monoclinic ZrO2 in P21/c, F on O's site next to Nb on Zr's site, charge +1, spin 1/2, on the O site with 3 Zr at a mean 2.09 Å, about C1 symmetry, nucleus: Zr with 7 O at 2.05 to 2.31 Å, 3.5 Å from the atom with the most spin / HSE06 (remark: hardly checked against measurements for such a metal; the isotropic part is numerically unsure by about 3 MHz; the isotropic part lacks core polarization) / smallest-magnitude principal value of the ⁹¹Zr hyperfine tensor: -4.20 MHz / intermediate-magnitude principal value of the ⁹¹Zr hyperfine tensor: -4.83 MHz / largest-magnitude principal value of the ⁹¹Zr hyperfine tensor: -5.67 MHz